formula; symmetry; case; functional; result
MnTiCl₆; R3̄; [112̄0], [0001] shear strain component = +1.12%; PBEsol+DMFT; "maximum dynamically screened moment of a d shell in the paramagnetic state 4.849 Bohr magnetons; largest instantaneous d-shell magnetic moment 4.865 Bohr magnetons"
Sc3TiSn2N2; P3m1; -; PBEsol+DMFT; "maximum dynamically screened moment of a d shell in the paramagnetic state 0.162 Bohr magnetons; largest instantaneous d-shell magnetic moment 1.575 Bohr magnetons; m*/m_band 1.099"
WCrSi4C6; P3m1; +2.4% biaxial strain in the (0001) plane; PBEsol+DMFT; "maximum dynamically screened moment of a d shell in the paramagnetic state 1.797 Bohr magnetons; largest instantaneous d-shell magnetic moment 2.432 Bohr magnetons"
Nb₂AlC MAX phase; -; -; PBEsol+DMFT; "maximum dynamically screened moment of a d shell in the paramagnetic state 0.038 Bohr magnetons; largest instantaneous d-shell magnetic moment 1.695 Bohr magnetons; m*/m_band 1.080"